MgMn6Al2GaAs3 (P-6m2, #187) by DFT (LDA) → net magnetic moment 0.83 μB per atom
CoCuAl intermetallic (F-43m, #216), (110)-oriented surface, thickness t = 9.8 Å by DFT-PBE (remark: doubtful: the cells may differ in a second way, such as a distortion that only some of them made, so their differences needn't come from the stated change) → net magnetic moment 0.34 μB per atom
molysite (iron(III) chloride) (R-3, #148), two-dimensional (2D) nanosheet, 1-layer by r2SCAN+rVV10 (remark: not the ground state) → net magnetic moment 1.25 μB per atom
Ni, (10-10) film, about 9 Å thick by revPBE → net magnetic moment 0.69 μB per atom
Co2Ni2Cu intermetallic, (001)-oriented film, around 12 Å in thickness, indices relative to the ordered structure's axes, outermost Co exchanged for Ir by DFT-PBEsol → net magnetic moment 0.52 μB per atom
β-cesium chromium trichloride, (100)-oriented surface, thickness t = 6.2 Å by DFT-PBEsol (remark: not the ground state) → net magnetic moment 0.80 μB per atom
Fe3Co3IrIn intermetallic (Pmmm, #47) by DFT-PBEsol → net magnetic moment 1.72 μB per atom
B2 CoFe (Pm-3m), (110) surface, 5.9 Å film by DFT-PBE → net magnetic moment 2.21 μB per atom
ilmenite-type nickel(II) titanate, (0001)-oriented surface, thickness t = 9.2 Å by HSE03 → net magnetic moment 0.40 μB per atom
tetragonal iron(II) telluride (P4/nmm, #129), two-dimensional (2D) nanosheet, 1-layer by r2SCAN+rVV10 → net magnetic moment 1.23 μB per atom
MnCoPd2 intermetallic (Pmmm, #47), (110)-oriented surface, thickness t = 6.7 Å by revPBE → net magnetic moment 1.66 μB per atom
iron gallium fluoride FeGaF5 (C2/m, #12) by DFT (LDA) → net magnetic moment 0.57 μB per atom
titanium vanadium oxide TiVO4 (P-421m, #113) by DFT-PBE → net magnetic moment 0.17 μB per atom
CuAl2-type chromium diantimonide, (101)-oriented surface, thickness t = 8.6 Å by DFT (r2SCAN) → net magnetic moment 1.08 μB per atom
Co3Fe intermetallic (Pm-3m, #221), (111)-oriented surface, thickness t = 4.0 Å by DFT-PBE → net magnetic moment 1.90 μB per atom
beta-H2NiO2, two-dimensional (2D) nanosheet, 1-layer by LDA+U → net magnetic moment 0.40 μB per atom
gadolinium yttrium germanide GdYGe2 (Amm2, #38) by PBEsol+U → net magnetic moment 1.81 μB per atom
NiCu intermetallic (P-6m2, #187) by DFT (LDA) → net magnetic moment 0.00 μB per atom
WFe2Al intermetallic (Fm-3m, #225) by vdW-DF (remark: not the ground state) → net magnetic moment 0.22 μB per atom
CrBr2Cl, sheet by HSEsol → net magnetic moment 0.75 μB per atom
Heusler MnCo2Sb (Fm-3m) by DFT-PBEsol → net magnetic moment 1.48 μB per atom
PtFe3 intermetallic, (111)-oriented film, thickness ≈ 8 Å, Au substituted for the outermost Pt by DFT-PBEsol → net magnetic moment 2.05 μB per atom
CuCrS2 (R3m), (11-20) surface, 7.0 Å film by hybrid DFT (HSE06) → net magnetic moment 0.75 μB per atom
FeI2 (P-3m1), sheet, 2 layers by DFT (r2SCAN) (remark: not the ground state) → net magnetic moment 1.33 μB per atom